{"formula": "SrGe2F11", "sg": "Ima2", "xc": "HSE", "computed E_gap [eV]": 2.7}
{"formula": "C11H15N5O2", "sg": "P-1", "xc": "HSE", "computed E_gap [eV]": 4.4}
{"formula": "tetragonal Tl₄RhSbCl₁₂", "sg": "P4/mmm", "xc": "HSE", "computed E_gap [eV]": 1.5}
{"formula": "rhombohedral Cr₃Se₈", "sg": "R3̄", "xc": "HSE", "computed E_gap [eV]": 0.2}
{"formula": "YSbI6", "sg": "C2", "xc": "HSE", "computed E_gap [eV]": 3.0}
{"formula": "tetragonal ZrPt₅Si", "sg": "P4/mmm", "xc": "r²SCAN", "computed E_gap [eV]": 0.0}
{"formula": "cubic Mg₃Si₆As₈", "sg": "P4₃32", "xc": "HSE", "computed E_gap [eV]": 2.4}
{"formula": "orthorhombic Tl₂Cu₂TiTe₄", "sg": "C222", "xc": "HSE", "computed E_gap [eV]": 1.2}
{"formula": "monoclinic YAl₃O₆", "sg": "C2/c", "xc": "HSE", "computed E_gap [eV]": 6.2}
{"formula": "orthorhombic Mn₃O₂F₄", "sg": "Pmn2₁", "xc": "HSE", "computed E_gap [eV]": 1.2}
{"formula": "LiTl3Ce2S6", "sg": "C2/m", "xc": "HSE", "computed E_gap [eV]": 1.5}
{"formula": "orthorhombic BaAl₂Se₄", "sg": "Cccm", "xc": "HSE", "computed E_gap [eV]": 4.0}